Calculated properties

[MACE-MPA-0 (machine-learned potential)] TaRuZnNi (Pmmm): ΔEf = -0.2 eV per atom
[LDA] Sn3CdSSe3 (R3m) (remark: doubtful: it includes the strain energy of another functional's geometry): ΔEf = -0.4 eV per atom
[HSE] BeMg2ZnSeTe3 (Amm2): ΔEf = -0.8 eV per atom
[r²SCAN] Mg2CdZnO4 (R3m): ΔEf = -2.1 eV per atom
[r²SCAN+D4] Bi2SO6 (Ccce): ΔEf = -1.5 eV per atom
[optB88-vdW] Co2PtNi2 (C2/m) (remark: doubtful: it includes the strain energy of another functional's geometry): ΔEf = 0.0 eV per atom
[GGA-PBEsol] Ca4Cu (Pm-3m): ΔEf = 0.0 eV per atom
[PET-MAD-S 1.6 (machine-learned potential)] ZnSnPAs (I212121): ΔEf = -0.3 eV per atom
[GGA-PBEsol] BaLu2O4 (Cmcm): ΔEf = -3.3 eV per atom
[GGA-PBEsol] ZrPt5Sb (P4/mmm): ΔEf = -0.7 eV per atom
[BEEF-vdW] Pb3Si3Ge2 (Pmm2): ΔEf = 0.3 eV per atom
[revTPSS] AgBaOH (P4/nmm) (remark: doubtful: it includes the strain energy of another functional's geometry): ΔEf = -1.1 eV per atom
[WC] YHfZn4 (P4/mmm): ΔEf = -0.2 eV per atom
[mBEEF] SrPtSi3 (I4mm): ΔEf = -0.6 eV per atom
[RPA@r²SCAN] LiMg (P-6m2) (remark: doubtful: it includes the strain energy of another functional's geometry): ΔEf = 0.0 eV per atom
[r²SCAN] D022 VNi3: ΔEf = -0.2 eV per atom
[PET-MAD-S 1.6 (machine-learned potential)] SrZn2CdGa (I4mm): ΔEf = -0.3 eV per atom
[vdW-DF2] CaPtGa (P63/mmc): ΔEf = -1.0 eV per atom
[LDA] Cs2ZrBr5I (I4mm) (remark: doubtful: it includes the strain energy of another functional's geometry): ΔEf = -1.9 eV per atom
[LDA] In2B4As3Sb3 (P3m1): ΔEf = 0.3 eV per atom
[SCAN] AgPt2Zn2Ga2 (R-3m) (remark: doubtful: it includes the strain energy of another functional's geometry): ΔEf = -0.5 eV per atom
[LAK] LaAuZn (P-6m2): ΔEf = -0.7 eV per atom
[HSE] RbAgSe (P4/nmm): ΔEf = -0.8 eV per atom
[HSE] RbVOCl4 (C2): ΔEf = -1.7 eV per atom